Computed values

At the PBEsol level, TiTaSi2 (R-3m) shows a direction-averaged ρλ of 11.77 10⁻¹⁶ Ω m², a product of resistivity and electron mean free path in the ab plane of 11.12 10⁻¹⁶ Ω m², a c-axis resistivity scaling figure of merit (ρ_0λ) of 13.30 10⁻¹⁶ Ω m², a Voigt-Reuss-Hill Poisson ratio ν_VRH of 0.349, a longitudinal wave velocity of the polycrystalline aggregate of 5.345 km s⁻¹ and a transverse wave speed c_T in a polycrystalline solid of 2.571 km s⁻¹.